DFT results

Q: What does harmonic transition-state theory on RPBE//rev-vdW-DF2 give for the reaction CH3CH2C(O)CCHCHCH* + O* → CH3CH2C(O)CCHCHC* + OH* on Co(0001)?
A: The log10 of the forward rate constant in s⁻¹ at 200 °C, per site at unit coverages is 1.9, the log10 of the forward rate constant in s⁻¹ at 300 °C, per site at unit coverages is 3.8, the log10 of the forward rate constant in s⁻¹ at 400 °C, per site at unit coverages is 5.2 and the log10(k_rev/s⁻¹) at 300 °C, per site at unit coverages is 5.3.

Q: What does harmonic transition-state theory on RPBE//rev-vdW-DF2 give for the reaction BH2N(C(CH3)(NCH3))(CH3)* → BHN(C(CH3)(NCH3))(CH3)* + H* on Ru(0001)?
A: The log₁₀ of the forward rate constant k_f (s⁻¹) at 200 °C is 12.3, the log₁₀ of the forward rate constant k_f (s⁻¹) at 300 °C is 12.5, the log₁₀ of the forward rate constant k_f (s⁻¹) at 400 °C is 12.7, the log10(k_rev/s⁻¹) at 300 °C, per site at unit coverages is 10.8 and the log10 of the reaction probability per incident gas molecule at 300 °C is 0.0.

Q: What does harmonic transition-state theory on optB88-vdW//rev-vdW-DF2 give for the H-loss step HCO* → CO* + H* on the ScSi(010) slab (Sc/Si-terminated, bulk cell edges c < a < b) (remark: the same calculation in rev-vdW-DF2 missed its lab check on barriers; the program warned about an electronic state)?
A: The log₁₀ of the forward rate constant k_f (s⁻¹) at 200 °C is 7.5, the log₁₀ of the forward rate constant k_f (s⁻¹) at 300 °C is 8.6, the log₁₀ of the forward rate constant k_f (s⁻¹) at 400 °C is 9.4 and the log10(k_rev/s⁻¹) at 300 °C, per site at unit coverages is 7.2.

Q: What does harmonic transition-state theory on RPBE//rev-vdW-DF2 give for the reaction Mo(CH2CHCH2)Cp(CO)2* → Mo(cyclo[CCHCHCHCH])(CH2CHCH2)(CO)2* + H* on Mo(321) (remark: a lower path, on which other bonds change too, may exist; the barrier may be far too high, as the path may not begin at the reactant's lowest pose)?
A: The log₁₀ of the forward rate constant k_f (s⁻¹) at 200 °C is -3.6, the log₁₀ of the forward rate constant k_f (s⁻¹) at 300 °C is -0.5, the log₁₀ of the forward rate constant k_f (s⁻¹) at 400 °C is 1.7, the log10(k_rev/s⁻¹) at 300 °C, per site at unit coverages is -9.9 and the log10 of the reaction probability per incident gas molecule at 300 °C is 0.0.